crystal & space group & theory & magnetic moment [μB per atom] \\
\hline
S₃V & P1̄, No. 2 & r²SCAN+rVV10 & 0.0 \\